| crystal | space group | system | method | calculated band gap E$_{g}$ [eV] | measured |
|---|---|---|---|---|---|
| Cu$_{4}$TeSe$_{5}$ | #59 | - | DFT-r2SCAN | 0.0 | - |
| zinc blende LiCl | - | - | r²SCAN+rVV10 | 6.7 | LiCl (NaCl structure, Fm-3m): band gap 9.4 eV |
| LaCu$_{3}$O$_{6}$ | #74 | - | DFT-r2SCAN | 0.6 | - |
| CoScTe | F-43m | - | DFT-HSE06 | 1.3 | - |
| Ca$_{2}$Mn$_{3}$Ni$_{3}$Al$_{2}$B$_{2}$ | #183 | - | DFT-r2SCAN | 0.0 | - |
| MgGa$_{2}$GeN$_{4}$ | #62 | - | DFT-r2SCAN | 2.7 | - |
| MgBeS$_{2}$ | #31 | - | r²SCAN+rVV10 | 2.8 | - |
| Al2O2(CO3) | P-1 | - | HSE06+D3 | 6.9 | - |
| Nb$_{2}$Rh$_{2}$B$_{3}$ | #15 | - | DFT-r2SCAN | 0.0 | - |
| Ag$_{3}$AlP$_{2}$ | #4 | - | r²SCAN+rVV10 | 0.0 | - |
| Al2Se3 | C2/m | no spin | r²SCAN+rVV10 | 2.4 | Al2Se3 (wurtzite, P63mc): band gap 3.1 eV (298 K) |
| LiNbMoB$_{6}$ | #194 | - | DFT-HSE06 | 0.0 | - |
| Li$_{2}$CaNiS$_{3}$ | #160 | - | DFT-HSE06 | 2.8 | - |
| AgCuRhTiO$_{4}$ | #8 | - | r²SCAN+U | 0.0 | - |
| Cu2SiO3(SeO3) | C2 | - | r²SCAN+rVV10 | 0.8 | - |
| MnP-type NiSi | Pnma | - | DFT-r2SCAN | 0.0 | band gap 0 eV (metallic, no gap) |
| Al$_{3}$C$_{2}$ | #164 | NM calculation | DFT-r2SCAN | 0.0 | - |
| Sn$_{4}$C | #11 | - | DFT-r2SCAN | 0.0 | - |
| Ag$_{4}$ZnS$_{3}$ | #29 | - | r²SCAN+rVV10 | 0.8 | - |
| LiBa$_{4}$OsO$_{4}$(BO$_{3}$)$_{2}$ | #121 | - | DFT-HSE06 | 2.5 | - |
| MnFe$_{3}$O$_{2}$(PO$_{4}$)$_{2}$ | #2 | - | r²SCAN+U | 1.0 | - |
| tetragonal ReFeAcSrO6 | #123 | - | r²SCAN+U | 0.6 | - |
| Sr$_{3}$B$_{14}$F$_{6}$ | #63 | - | DFT-HSE06 | 1.2 | - |
| MoAgAsS | #186 | - | DFT-HSE06 | 0.7 | - |